Computed values

Q: What does PBE0-D3(BJ)/SMD//B3LYP-D4 give for the Si-O bond-breaking step for hydridosilsesquioxane (cluster model SiH2(OSiH3)-OSiH3) reacting with HF2⁻ in water (3 additional explicit H₂O, etchant at 1 mol L⁻¹, associative reaction path) (remark: this method missed its lab check)?
A: The free energy of the pre-reaction complex with respect to the isolated reactants at 25 °C is 35.0 kJ/mol, the G_rel of the 1st TS (forming Si–F bond, 25 °C, zero at separated reactants) is 51.3 kJ/mol, the ΔG(INT) vs. separated reactants (adduct, 25 °C) is 37.4 kJ/mol, the relative Gibbs energy of TS2 (Si-O cleavage and H transfer, 25 °C, separated reactants = 0) is 42.3 kJ/mol and the relative Gibbs energy of the post-reaction complex (25 °C, separated reactants as zero) is 16.1 kJ/mol.

Task: estimate the ωB97M-V/C-PCM//B3LYP-D4 result for the aqueous cleavage of the Si-O bond of Si(C(CH3)3)(OH)2-OSiH3 (a cluster model of a low-k film or a silane's monolayer) by F⁻ (3 additional explicit H₂O, etchant at 1 mol L⁻¹, associative reaction path) (remark: this method missed its lab check).
Answer: free energy of the pre-reaction complex with respect to the isolated reactants at 25 °C 14.6 kJ/mol, G_rel of the 1st TS (forming Si–F bond, 25 °C, zero at separated reactants) 62.9 kJ/mol, ΔG(INT) vs. separated reactants (adduct, 25 °C) 44.9 kJ/mol, Gibbs free energy of TS2 (Si–O bond cleavage) relative to the separated reactants at 25 °C 80.5 kJ/mol and relative Gibbs energy of the post-reaction complex (25 °C, separated reactants as zero) 29.5 kJ/mol

Task: estimate the ωB97M-V/C-PCM//B3LYP-D4 result for the aqueous cleavage of the Sn-O bond of Sn(OH)3-OSn(OH)2CH3 (a cluster model of a tin-oxo resist) by H2O2 (keeping its O-O bond) (3 additional explicit waters, etchant concentration 1 mol/L, via initial coordination of the entering group to the metal) (remark: this method missed its lab check; includes the metal's uptake of water; the metal may hold too few waters; forms with a further bridge, which can be much lower, were left out).
Answer: free energy of the pre-reaction complex with respect to the isolated reactants at 25 °C -44.3 kJ/mol, G_rel of the 1st TS (forming Sn–O bond, 25 °C, zero at separated reactants) -12.7 kJ/mol, Gibbs free energy of the first intermediate (bond intact, new non-water ligand on the metal) relative to the separated reactants at 25 °C -47.1 kJ/mol, free energy at 25 °C of the second activated complex (2 hydrogen transfers) relative to the sum of the individual reactant free energies -22.5 kJ/mol, G_rel of intermediate 2 after coordination of a new non-water ligand to the metal and before bond cleavage (25 °C, reference: separated reactants) -34.7 kJ/mol and relative Gibbs energy of the post-reaction complex (25 °C, separated reactants as zero) 22.1 kJ/mol

Q: What does PBE0-D3(BJ)/SMD//B3LYP-D4 give for the aqueous cleavage of the B-O bond of [B(OH)F2-OSiH3]⁻ (a cluster model of borosilicate glass) by acid hydrolysis with H3O⁺ (with 3 extra water molecules treated explicitly, 1 mol L⁻¹ etchant, via a dissociative pathway) (remark: this method missed its lab check)?
A: The free energy of the pre-reaction complex with respect to the isolated reactants at 25 °C is -0.6 kJ/mol, the Gibbs energy of the first transition state relative to the separated reactants (B-O breaks, 25 °C) is 52.5 kJ/mol, the Gibbs free energy of the intermediate (bond cleaved, nothing in its place) relative to the separated reactants at 25 °C is 45.9 kJ/mol and the relative Gibbs energy of the post-reaction complex (25 °C, separated reactants as zero) is 8.0 kJ/mol.

Q: What does PBE0-D3(BJ)/SMD//B3LYP-D4 give for In-O bond breaking by H3PO4(aq) in In2O3 modeled as an In(OH)F(H2O)-OIn(OH)2(H2O) cluster (3 additional explicit waters, etchant concentration 1 mol/L, via initial coordination of the entering group to the metal) (remark: this method missed its lab check; includes the metal's uptake of water; the metal may hold too few waters; forms with a further bridge, which can be much lower, were left out)?
A: The free energy of the pre-reaction complex with respect to the isolated reactants at 25 °C is -81.1 kJ/mol, the G_rel of the 1st TS (forming In–O bond, 25 °C, zero at separated reactants) is -66.9 kJ/mol, the relative free energy of the pre-cleavage intermediate carrying a new non-aqua ligand on the metal (25 °C, sum of isolated reactants set to zero) is -102.3 kJ/mol, the Gibbs free energy of TS2 (In–O bond cleavage) relative to the separated reactants at 25 °C is -64.3 kJ/mol and the relative Gibbs energy of the post-reaction complex (25 °C, separated reactants as zero) is -77.7 kJ/mol.

Task: estimate the r²SCAN-D4/SMD//B3LYP-D4 result for Si-C bond breaking by HF(aq) in SiCN modeled as a Si(NH2)3-CH2SiH3 cluster (3 additional explicit H₂O, etchant at 1 mol L⁻¹, associative reaction path) (remark: this method missed its lab check).
Answer: free energy of the pre-reaction complex with respect to the isolated reactants at 25 °C -10.6 kJ/mol, G_rel of the 1st TS (forming Si–F bond, 25 °C, zero at separated reactants) 6.3 kJ/mol, G_rel of the 1st intermediate (adduct, T = 25 °C, referenced to separated reactants) -48.7 kJ/mol, Gibbs free energy ΔG at 25 °C of the second transition state, in which the Si–O bond forms and hydrogen is transferred, referenced to infinitely separated reactants 29.0 kJ/mol, ΔG of the second intermediate vs. separated reactants (adduct, 25 °C) -48.6 kJ/mol and Gibbs energy of the third transition state relative to the separated reactants (Si-C breaks and H transfer, 25 °C) 60.8 kJ/mol

Task: estimate the PBE0-D3(BJ)/SMD//B3LYP-D4 result for the Si-C bond-breaking step in wet etching of low-k SiCOH (modeled by the SiF3-CH3 cluster) by aqueous HF2⁻ (4 additional explicit H₂O, etchant at 1 mol L⁻¹, associative reaction path) (remark: this method missed its lab check).
Answer: free energy of the pre-reaction complex with respect to the isolated reactants at 25 °C 28.6 kJ/mol, G_rel of the 1st TS (forming Si–F bond, 25 °C, zero at separated reactants) 40.5 kJ/mol, G_rel of the 1st intermediate (adduct, T = 25 °C, referenced to separated reactants) 6.1 kJ/mol, Gibbs free energy ΔG at 25 °C of the second transition state, in which the Si–F bond forms and hydrogen is transferred, referenced to infinitely separated reactants 39.5 kJ/mol, ΔG of the second intermediate vs. separated reactants (adduct, 25 °C) 33.8 kJ/mol and Gibbs energy of the third transition state relative to the separated reactants (Si-C breaks and 3 H transfers, 25 °C) 115.2 kJ/mol

Q: What does LC-ωPBE-D3(BJ)/SMD//B3LYP-D4 give for the aqueous cleavage of the Si-F bond of Si(SiH3)3-F (a cluster model of silicon after a halogen's etch) by water (helped by F⁻) (3 additional explicit H₂O, etchant at 1 mol L⁻¹, associative reaction path) (remark: this method missed its lab check)?
A: The free energy of the pre-reaction complex with respect to the isolated reactants at 25 °C is 26.1 kJ/mol, the first transition-state Gibbs energy referenced to infinitely separated reactants (silicon–oxygen bond formation and 2 hydrogen transfers, 25 °C) is 49.4 kJ/mol, the ΔG(INT) vs. separated reactants (adduct, 25 °C) is 43.7 kJ/mol, the Gibbs free energy of TS2 (Si–F bond cleavage) relative to the separated reactants at 25 °C is 55.9 kJ/mol and the relative Gibbs energy of the post-reaction complex (25 °C, separated reactants as zero) is 17.8 kJ/mol.

Q: What does r²SCAN-D4/SMD//B3LYP-D4 give for Si–C bond cleavage by HF in the low-k organosilicate cluster model SiF3-CH3 in aqueous solution (3 additional explicit H₂O, etchant at 1 mol L⁻¹, associative reaction path) (remark: this method missed its lab check)?
A: The free energy of the pre-reaction complex with respect to the isolated reactants at 25 °C is 29.7 kJ/mol, the first transition-state Gibbs energy referenced to infinitely separated reactants (silicon–fluorine bond formation and 2 hydrogen transfers, 25 °C) is 37.7 kJ/mol, the ΔG(INT) vs. separated reactants (adduct, 25 °C) is 23.0 kJ/mol, the Gibbs energy of the second transition state relative to the separated reactants (Si-O forms, Si-C breaks and 2 H transfers, 25 °C) is 124.7 kJ/mol and the relative Gibbs energy of the post-reaction complex (25 °C, separated reactants as zero) is -75.1 kJ/mol.

Q: What does PBE0-D3(BJ)/SMD//B3LYP-D4 give for the aqueous cleavage of the Si-O bond of Si(OH)3-OGe(OH)3 (a cluster model of SiGe's oxide) by HF with H3O⁺ (3 further explicit waters, etchant at 1 mol/L, its parts already together, associative path) (remark: this method missed its lab check)?
A: The free energy of the pre-reaction complex with respect to the isolated reactants at 25 °C is 9.2 kJ/mol, the Gibbs free energy difference ΔG at 25 °C of transition state 1 (Si-F formation accompanied by H transfer) with respect to the sum of the isolated reactants is 55.7 kJ/mol, the G_rel of the 1st intermediate (adduct, T = 25 °C, referenced to separated reactants) is 27.9 kJ/mol, the ΔG of the second intermediate vs. separated reactants (adduct, 25 °C) is 21.2 kJ/mol, the Gibbs free energy of TS3 (Si-O bond cleavage) relative to the separated reactants at 25 °C is 31.7 kJ/mol and the relative Gibbs energy of the post-reaction complex (25 °C, separated reactants as zero) is -0.5 kJ/mol.

Q: What does ωB97M-V/SMD//B3LYP-D4 give for Si-N bond breaking by H2O, with assistance from H3PO4, in the water-solvated Si(CH3)(NH2)2-NHSiH3 cluster model of SiCN (3 additional explicit H₂O, etchant at 1 mol L⁻¹, associative reaction path) (remark: this method missed its lab check)?
A: The free energy of the pre-reaction complex with respect to the isolated reactants at 25 °C is -13.8 kJ/mol, the G_rel of the 1st TS (forming Si–O bond, 25 °C, zero at separated reactants) is 19.4 kJ/mol, the G_rel of the 1st intermediate (adduct, T = 25 °C, referenced to separated reactants) is -6.2 kJ/mol, the free energy at 25 °C of the second activated complex (2 hydrogen transfers) relative to the sum of the individual reactant free energies is 2.2 kJ/mol, the ΔG of the second intermediate vs. separated reactants (adduct, 25 °C) is -52.9 kJ/mol and the ΔG(separated reactants → H-transfer TS3) at 25 °C is -14.7 kJ/mol.

Task: estimate the DLPNO-CCSD(T)/CBS//B3LYP-D4 plus ωB97M-V/SMD solvation result for the aqueous cleavage of the Si-H bond of Si(OH)2F-H by OH⁻ (3 further explicit waters, etchant at 1 mol/L, associative path) (remark: this method missed its lab check).
Answer: free energy of the pre-reaction complex with respect to the isolated reactants at 25 °C -20.2 kJ/mol, G_rel of the 1st TS (forming Si–O bond, 25 °C, zero at separated reactants) 28.7 kJ/mol, G_rel of the 1st intermediate (adduct, T = 25 °C, referenced to separated reactants) -18.3 kJ/mol, Gibbs free energy of TS2 (Si–H bond cleavage) relative to the separated reactants at 25 °C 32.3 kJ/mol, G(INT2) − G(separated reactants) at 25 °C (bond broken, new group on the center) 10.2 kJ/mol and relative Gibbs energy of the post-reaction complex (25 °C, separated reactants as zero) -109.0 kJ/mol

Q: What does PBE0-D3(BJ)/SMD//B3LYP-D4 give for the aqueous cleavage of the Si-H bond of SiH(SiH3)2-H (a cluster model of silicon) by water (helped by NH3) (3 further explicit waters, etchant at 1 mol/L, associative path) (remark: this method missed its lab check)?
A: The free energy of the pre-reaction complex with respect to the isolated reactants at 25 °C is 26.8 kJ/mol, the Gibbs free energy difference ΔG at 25 °C of transition state 1 (Si-O formation accompanied by H transfer) with respect to the sum of the isolated reactants is 74.9 kJ/mol, the ΔG(INT) vs. separated reactants (adduct, 25 °C) is 69.7 kJ/mol, the Gibbs free energy ΔG at 25 °C of the second transition state, in which the Si–H bond breaks and hydrogen is transferred, referenced to infinitely separated reactants is 83.7 kJ/mol and the relative Gibbs energy of the post-reaction complex (25 °C, separated reactants as zero) is -23.2 kJ/mol.

Q: What does ωB97M-V/C-PCM//B3LYP-D4 give for aqueous-phase Zn–O bond scission by HF in the Zn(OH)(H2O)2–OIn(OH)2(H2O) cluster model of In-, Ga-, Zn- or Sn-based oxides (IGZO, ITO, etc.) (3 additional explicit waters, etchant concentration 1 mol/L, via initial coordination of the entering group to the metal) (remark: this method missed its lab check; includes the metal's uptake of water; the metal may hold too few waters; forms with a further bridge, which can be much lower, were left out)?
A: The free energy of the pre-reaction complex with respect to the isolated reactants at 25 °C is -21.9 kJ/mol, the G_rel of the 1st TS (forming Zn–F bond, 25 °C, zero at separated reactants) is -14.7 kJ/mol, the relative free energy of the pre-cleavage intermediate carrying a new non-aqua ligand on the metal (25 °C, sum of isolated reactants set to zero) is -50.1 kJ/mol, the Gibbs free energy of TS2 (Zn–O bond cleavage) relative to the separated reactants at 25 °C is -8.0 kJ/mol and the relative Gibbs energy of the post-reaction complex (25 °C, separated reactants as zero) is -19.6 kJ/mol.

Q: What does LC-ωPBE-D3(BJ)/SMD//B3LYP-D4 give for hydrolytic cleavage of the silicon–nitrogen bond of the SiCN model compound Si(OH)3-N(CH3)2 by H2O in an aqueous medium (associative pathway in pure water, 3 extra explicit H2O) (remark: this method missed its lab check)?
A: The free energy of the pre-reaction complex with respect to the isolated reactants at 25 °C is -0.4 kJ/mol, the first transition-state Gibbs energy referenced to infinitely separated reactants (silicon–oxygen bond formation and 2 hydrogen transfers, 25 °C) is 50.1 kJ/mol, the ΔG(INT) vs. separated reactants (adduct, 25 °C) is -17.3 kJ/mol, the relative Gibbs energy of TS2 (Si-N cleavage and H transfer, 25 °C, separated reactants = 0) is 4.0 kJ/mol and the relative Gibbs energy of the post-reaction complex (25 °C, separated reactants as zero) is -55.8 kJ/mol.

Q: What does DLPNO-CCSD(T)/CBS//B3LYP-D4 plus ωB97M-V/SMD solvation give for the aqueous HF + HCl etch step that breaks the Si-O bond of the SiO2 model cluster Si(OH)3-OSiH3 (3 extra explicit H2O, [preassociated etchant] = 1 M, associative mechanism) (remark: this method missed its lab check)?
A: The free energy of the pre-reaction complex with respect to the isolated reactants at 25 °C is 14.0 kJ/mol, the Gibbs free energy difference ΔG at 25 °C of transition state 1 (Si-F formation accompanied by H transfer) with respect to the sum of the isolated reactants is 61.8 kJ/mol, the G_rel of the 1st intermediate (adduct, T = 25 °C, referenced to separated reactants) is 38.2 kJ/mol, the ΔG of TS2 vs. separated reactants (H transfer, 25 °C) is 42.9 kJ/mol, the ΔG of the second intermediate vs. separated reactants (adduct, 25 °C) is 31.5 kJ/mol and the relative Gibbs energy of the post-reaction complex (25 °C, separated reactants as zero) is 2.6 kJ/mol.

Task: estimate the LC-ωPBE-D3(BJ)/SMD//B3LYP-D4 result for the aqueous cleavage of the Si-O bond of Si(OH)-O at a corner of the prism Si6O9, on the edge between its two triangles, whose other corners bear H (a cluster model of SiO2) by OH⁻ (3 additional explicit H₂O, etchant at 1 mol L⁻¹, associative reaction path) (remark: this method missed its lab check).
Answer: free energy of the pre-reaction complex with respect to the isolated reactants at 25 °C -25.2 kJ/mol, Gibbs free energy difference ΔG at 25 °C of transition state 1 (Si-O formation accompanied by H transfer) with respect to the sum of the isolated reactants 44.0 kJ/mol, ΔG(INT) vs. separated reactants (adduct, 25 °C) -6.3 kJ/mol, Gibbs free energy of TS2 (Si–O bond cleavage) relative to the separated reactants at 25 °C 30.7 kJ/mol and relative Gibbs energy of the post-reaction complex (25 °C, separated reactants as zero) -27.0 kJ/mol

Q: What does LC-ωPBE-D3(BJ)/SMD//B3LYP-D4 give for the aqueous cleavage of the Hf-O bond of Hf(OH)3-OAl(OH)2(H2O) (a cluster model of doped or mixed HfO2) by HF with H3O⁺ (via initial addition of the incoming ligand to the metal, 1 M etchant as a preformed complex, 3 added explicit waters) (remark: this method missed its lab check; includes the metal's uptake of water; the metal may hold too few waters; forms with a further bridge, which can be much lower, were left out)?
A: The free energy of the pre-reaction complex with respect to the isolated reactants at 25 °C is -107.9 kJ/mol, the G_rel of the 1st TS (forming Hf–F bond, 25 °C, zero at separated reactants) is -64.9 kJ/mol, the relative free energy of the pre-cleavage intermediate carrying a new non-aqua ligand on the metal (25 °C, sum of isolated reactants set to zero) is -146.8 kJ/mol, the Gibbs free energy of TS2 (Hf–O bond cleavage) relative to the separated reactants at 25 °C is -106.1 kJ/mol and the relative Gibbs energy of the post-reaction complex (25 °C, separated reactants as zero) is -139.6 kJ/mol.

Task: estimate the ωB97M-V/SMD//B3LYP-D4 result for aqueous-phase Si–N bond scission by F⁻/NH4⁺ in the SiN_x model cluster Si(NH2)3-N(SiH3)2 (3 extra explicit H2O, [preassociated etchant] = 1 M, associative mechanism) (remark: this method missed its lab check).
Answer: free energy of the pre-reaction complex with respect to the isolated reactants at 25 °C 23.6 kJ/mol, Gibbs free energy difference ΔG at 25 °C of transition state 1 (Si-O formation accompanied by H transfer) with respect to the sum of the isolated reactants 56.2 kJ/mol, G_rel of the 1st intermediate (adduct, T = 25 °C, referenced to separated reactants) 6.6 kJ/mol, ΔG of TS2 vs. separated reactants (H transfer, 25 °C) 20.3 kJ/mol, ΔG of the second intermediate vs. separated reactants (adduct, 25 °C) -16.6 kJ/mol and Gibbs energy of the third activated complex (Si-F bond forming) minus the summed Gibbs energies of the individual reactants at 25 °C 19.8 kJ/mol

Task: estimate the r²SCAN-D4/SMD//B3LYP-D4 result for the breaking of the germanium-germanium bond in GeF3-GeH3 (a molecular model of germanium) by liquid water (associative pathway in pure water, 3 extra explicit H2O) (remark: this method missed its lab check).
Answer: free energy of the pre-reaction complex with respect to the isolated reactants at 25 °C 23.9 kJ/mol, G_rel of the 1st intermediate (adduct, T = 25 °C, referenced to separated reactants) 3.9 kJ/mol, ΔG of the second intermediate vs. separated reactants (adduct, 25 °C) 22.2 kJ/mol, Gibbs energy of the third transition state relative to the separated reactants (Ge-Ge breaks and 2 H transfers, 25 °C) 165.2 kJ/mol and relative Gibbs energy of the post-reaction complex (25 °C, separated reactants as zero) 6.8 kJ/mol

Q: What does LC-ωPBE-D3(BJ)/SMD//B3LYP-D4 give for the aqueous cleavage of the Si-N bond of Si(OH)2-NH in the ring Si(OH)2NH(SiH2NH) (a cluster model of silicon nitride) by F⁻ (3 additional explicit H₂O, etchant at 1 mol L⁻¹, associative reaction path) (remark: this method missed its lab check)?
A: The free energy of the pre-reaction complex with respect to the isolated reactants at 25 °C is 27.0 kJ/mol, the G_rel of the 1st TS (forming Si–F bond, 25 °C, zero at separated reactants) is 41.1 kJ/mol, the ΔG(INT) vs. separated reactants (adduct, 25 °C) is 21.6 kJ/mol, the Gibbs free energy ΔG at 25 °C of the second transition state, involving cleavage of the Si–N bond and 2 hydrogen transfers, referenced to infinitely separated reactants is 22.7 kJ/mol and the relative Gibbs energy of the post-reaction complex (25 °C, separated reactants as zero) is -57.8 kJ/mol.

Task: estimate the r²SCAN-D4/SMD//B3LYP-D4 result for Si-Sn bond breaking by HF(aq) in SiGeSn modeled as a Si(OH)3-SnH3 cluster (3 additional explicit H₂O, etchant at 1 mol L⁻¹, associative reaction path) (remark: this method missed its lab check).
Answer: free energy of the pre-reaction complex with respect to the isolated reactants at 25 °C 13.7 kJ/mol, Gibbs free energy difference ΔG at 25 °C of transition state 1 (Si-F formation accompanied by H transfer) with respect to the sum of the isolated reactants 49.2 kJ/mol, G_rel of the 1st intermediate (adduct, T = 25 °C, referenced to separated reactants) 28.1 kJ/mol, Gibbs free energy of TS2 (Si–Sn bond cleavage) relative to the separated reactants at 25 °C 29.8 kJ/mol, G(INT2) − G(separated reactants) at 25 °C (bond broken, new group on the center) -8.6 kJ/mol and ΔG(separated reactants → H-transfer TS3) at 25 °C -6.5 kJ/mol

Task: estimate the ωB97M-V/C-PCM//B3LYP-D4 result for the aqueous cleavage of the Si-Si bond of Si(AsH2)(SiH3)(OH)-SiH3 (a cluster model of silicon with arsenic) by OH⁻ (3 additional explicit H₂O, etchant at 1 mol L⁻¹, associative reaction path) (remark: this method missed its lab check).
Answer: free energy of the pre-reaction complex with respect to the isolated reactants at 25 °C -17.2 kJ/mol, G_rel of the 1st TS (forming Si–O bond, 25 °C, zero at separated reactants) 32.2 kJ/mol, G_rel of the 1st intermediate (adduct, T = 25 °C, referenced to separated reactants) -9.6 kJ/mol, Gibbs free energy of TS2 (Si–Si bond cleavage) relative to the separated reactants at 25 °C 8.9 kJ/mol, G(INT2) − G(separated reactants) at 25 °C (bond broken, new group on the center) -11.9 kJ/mol and ΔG(separated reactants → H-transfer TS3) at 25 °C -11.6 kJ/mol

Task: estimate the r²SCAN-D4/SMD//B3LYP-D4 result for the aqueous cleavage of the Ti-N bond of Ti(OH)3-NHTi(OH)3 (a cluster model of the oxidised surface of a nitride of Ti) by oxalic acid (3 further explicit waters, etchant at 1 mol/L, a path on which the metal first binds the new group) (remark: this method missed its lab check; includes the metal's uptake of water; the metal may hold too few waters; forms with a further bridge, which can be much lower, were left out).
Answer: free energy of the pre-reaction complex with respect to the isolated reactants at 25 °C -14.7 kJ/mol, Gibbs free energy difference ΔG at 25 °C of transition state 1 (Ti-O formation accompanied by H transfer) with respect to the sum of the isolated reactants -5.9 kJ/mol, Gibbs free energy of the first intermediate (bond intact, new non-water ligand on the metal) relative to the separated reactants at 25 °C -35.5 kJ/mol, Gibbs free energy of TS2 (Ti–O bond formation) relative to the separated reactants at 25 °C -26.8 kJ/mol, G_rel of intermediate 2 after coordination of a new non-water ligand to the metal and before bond cleavage (25 °C, reference: separated reactants) -99.6 kJ/mol and relative Gibbs energy of the post-reaction complex (25 °C, separated reactants as zero) -143.1 kJ/mol

Task: estimate the r²SCAN-D4/SMD//B3LYP-D4 result for the aqueous cleavage of the Ge-Si bond of GeHF2-SiH3 (a cluster model of SiGe) by water (3 further explicit waters, in pure water, associative path) (remark: this method missed its lab check).
Answer: free energy of the pre-reaction complex with respect to the isolated reactants at 25 °C 13.7 kJ/mol, Gibbs free energy difference ΔG at 25 °C of transition state 1 (Ge-O formation accompanied by H transfer) with respect to the sum of the isolated reactants 59.3 kJ/mol, ΔG(INT) vs. separated reactants (adduct, 25 °C) 22.1 kJ/mol, relative Gibbs energy of TS2 (Ge-Si cleavage and H transfer, 25 °C, separated reactants = 0) 150.5 kJ/mol and relative Gibbs energy of the post-reaction complex (25 °C, separated reactants as zero) -7.7 kJ/mol

Task: estimate the ωB97M-V/C-PCM//B3LYP-D4 result for the aqueous reaction Si(OH)3-NHSiF3 + OH⁻ (Si–N scission, SiN_x cluster model) (3 additional explicit H₂O, etchant at 1 mol L⁻¹, associative reaction path) (remark: this method missed its lab check).
Answer: free energy of the pre-reaction complex with respect to the isolated reactants at 25 °C -26.4 kJ/mol, Gibbs free energy difference ΔG at 25 °C of transition state 1 (Si-O formation accompanied by H transfer) with respect to the sum of the isolated reactants 27.6 kJ/mol, G_rel of the 1st intermediate (adduct, T = 25 °C, referenced to separated reactants) -3.0 kJ/mol, ΔG of TS2 vs. separated reactants (H transfer, 25 °C) 54.4 kJ/mol, ΔG of the second intermediate vs. separated reactants (adduct, 25 °C) 55.0 kJ/mol and Gibbs free energy of TS3 (Si-N bond cleavage) relative to the separated reactants at 25 °C 57.2 kJ/mol

Q: What does PBE0-D3(BJ)/SMD//B3LYP-D4 give for the aqueous cleavage of the Si-H bond of Si(AsH2)(SiH3)(OH)-H (a cluster model of silicon with arsenic) by HF (3 additional explicit H₂O, etchant at 1 mol L⁻¹, associative reaction path) (remark: this method missed its lab check)?
A: The free energy of the pre-reaction complex with respect to the isolated reactants at 25 °C is 13.0 kJ/mol, the Gibbs free energy difference ΔG at 25 °C of transition state 1 (Si-F formation accompanied by H transfer) with respect to the sum of the isolated reactants is 58.3 kJ/mol, the ΔG(INT) vs. separated reactants (adduct, 25 °C) is 47.0 kJ/mol, the Gibbs free energy ΔG at 25 °C of the second transition state, in which the Si–H bond breaks and hydrogen is transferred, referenced to infinitely separated reactants is 58.4 kJ/mol and the relative Gibbs energy of the post-reaction complex (25 °C, separated reactants as zero) is -62.4 kJ/mol.

Q: What does PBE0-D3(BJ)/SMD//B3LYP-D4 give for the aqueous oxidation of the Si-Si bond of Si(OH)3-SiH3 (a cluster model of silicon) by H2O2 with F⁻ (3 further explicit waters, etchant at 1 mol/L, its parts already together, multistep oxidation) (remark: this method missed its lab check)?
A: The free energy of the pre-reaction complex with respect to the isolated reactants at 25 °C is -1.8 kJ/mol, the first transition-state Gibbs energy referenced to infinitely separated reactants (silicon–oxygen bond formation and 2 hydrogen transfers, 25 °C) is 57.1 kJ/mol, the ΔG(INT) vs. separated reactants (adduct, 25 °C) is 49.7 kJ/mol, the TS2 free energy relative to the sum of the isolated reactants (Si-O forms as Si-Si and O-O break with H transfer, T = 25 °C) is 68.2 kJ/mol and the relative Gibbs energy of the post-reaction complex (25 °C, separated reactants as zero) is -523.9 kJ/mol.

Task: estimate the LC-ωPBE-D3(BJ)/SMD//B3LYP-D4 result for hydrolytic Ge–Ge scission of GeH(GeH3)(SiH3)-GeH3, a cluster model for SiGe, in water (3 additional explicit water molecules, pure water, direct pathway without an adduct) (remark: this method missed its lab check).
Answer: free energy of the pre-reaction complex with respect to the isolated reactants at 25 °C 17.7 kJ/mol, Gibbs energy of the first transition state relative to the separated reactants (2 Ge-O bonds form and Ge-Ge breaks, 25 °C) 188.7 kJ/mol, Gibbs free energy change from the separated reactants to the bond-cleaved intermediate bearing a new group on the central atom at 25 °C 185.1 kJ/mol and relative Gibbs energy of the post-reaction complex (25 °C, separated reactants as zero) 45.3 kJ/mol

Q: What does LC-ωPBE-D3(BJ)/SMD//B3LYP-D4 give for the aqueous cleavage of the Si-B bond of SiH2(OH)-BH3⁻ (a cluster model of boron-doped silicon) by F⁻ (3 additional explicit water molecules, 1 M etchant, direct pathway without adduct formation) (remark: this method missed its lab check; continuum solvation is poor at so high a charge)?
A: The free energy of the pre-reaction complex with respect to the isolated reactants at 25 °C is 28.5 kJ/mol, the free energy of activation for step 1 (hydrogen transfer) relative to the separate reactants at 25 °C is 157.3 kJ/mol, the Gibbs energy of the uncleaved intermediate referenced to infinitely separated reactants at 25 °C is 84.2 kJ/mol, the Gibbs energy of the second transition state relative to the separated reactants (Si-F forms and Si-B breaks, 25 °C) is 101.8 kJ/mol and the relative Gibbs energy of the post-reaction complex (25 °C, separated reactants as zero) is -41.3 kJ/mol.

Task: estimate the LC-ωPBE-D3(BJ)/SMD//B3LYP-D4 result for the aqueous cleavage of the Sn-O bond of Sn(CH3)(OH)2-OSn(OH)2CH3 (a cluster model of a tin-oxo resist) by two HF (via initial addition of the incoming ligand to the metal, 1 M etchant as a preformed complex, 3 added explicit waters) (remark: this method missed its lab check; includes the metal's uptake of water; the metal may hold too few waters; forms with a further bridge, which can be much lower, were left out).
Answer: free energy of the pre-reaction complex with respect to the isolated reactants at 25 °C -26.0 kJ/mol, G_rel of the 1st TS (forming Sn–F bond, 25 °C, zero at separated reactants) 10.0 kJ/mol, Gibbs free energy of the first intermediate (bond intact, new non-water ligand on the metal) relative to the separated reactants at 25 °C -26.4 kJ/mol, G_rel of intermediate 2 after coordination of a new non-water ligand to the metal and before bond cleavage (25 °C, reference: separated reactants) -44.7 kJ/mol, ΔG of INT3 vs. separated reactants (bond intact, new ligand other than H2O on the metal, 25 °C) -65.7 kJ/mol and free energy of TS4 (3 hydrogen transfers) relative to the isolated reactants at 25 °C -39.0 kJ/mol

Q: What does DLPNO-CCSD(T)/CBS//B3LYP-D4 plus ωB97M-V/SMD solvation give for the aqueous cleavage of the Si-C bond of Si(OH)3-CH2Cl (a cluster model of a low-k film, as made or after a plasma) by HF2⁻ (3 additional explicit H₂O, etchant at 1 mol L⁻¹, associative reaction path) (remark: this method missed its lab check)?
A: The free energy of the pre-reaction complex with respect to the isolated reactants at 25 °C is 10.1 kJ/mol, the Gibbs free energy difference ΔG at 25 °C of transition state 1 (Si-F formation accompanied by H transfer) with respect to the sum of the isolated reactants is 51.6 kJ/mol, the ΔG(INT) vs. separated reactants (adduct, 25 °C) is 32.1 kJ/mol, the relative Gibbs energy of TS2 at 25 °C (Si-C cleavage and 3 H transfers, separated reactants = 0) is 130.4 kJ/mol and the relative Gibbs energy of the post-reaction complex (25 °C, separated reactants as zero) is -95.3 kJ/mol.